Computed values

r²SCAN run on Al4Sc5La [P4/mmm] finished: density of states within about 0.2 eV of the Fermi energy = 0.531 states/eV per atom
mBEEF run on RhMgRbH6 [F-43m] finished: volume per atom = 11.8 Å³ per atom
r2SCAN50 run on Al5In2P3As4 [R3m] finished: calculated electronic band gap = 3.51 eV
PBEsol run on VNaK2O8 [I-42m] finished: elastic stiffness constant C33 = 44.17 GPa, elastic stiffness constant C44 = 3.41 GPa, highest zone-center phonon frequency of the computed cell = 952.6 1/cm, Poisson's ratio (Hill) = 0.402